1. low-density amorphous InGaZnO4 (5.53 g/cm³) containing one interstitial O2 molecule: r²SCAN (remark: a learned potential made the glass; not checked against measurements, and a related check on crystals missed) standard deviation over sites beside voids of the effective correlation energy U 0.33 eV
2. O2 molecule at an interstitial site in amorphous InGaZnO with an In:Ga:Zn ratio of 1:2:1: r²SCAN (remark: a learned potential made the glass; not checked against measurements, and a related check on crystals missed) standard deviation over sites beside voids of the effective correlation energy U 0.37 eV
3. an interstitial O2 molecule in amorphous In-Zn oxide (In:Zn = 1:1): r²SCAN (remark: a learned potential made the glass; not checked against measurements, and a related check on crystals missed; the sites that gave a value needn't be typical) standard deviation over sites beside voids of the effective correlation energy U 0.26 eV
4. O2 molecule at an interstitial site in amorphous InGaZnO with an In:Ga:Zn ratio of 3:1:2: HSE06 (relaxed in HSE06) (remark: a learned potential made the glass; not checked against measurements, and a related check on crystals missed) standard deviation over sites beside voids of the effective correlation energy U 0.54 eV
5. O2 molecule at an interstitial site in amorphous InGaZnO with an In:Ga:Zn ratio of 5:1:3: HSE06 (relaxed in HSE06) (remark: a learned potential made the glass; not checked against measurements, and a related check on crystals missed; the sites that gave a value needn't be typical) standard deviation over sites beside voids of the effective correlation energy U 0.22 eV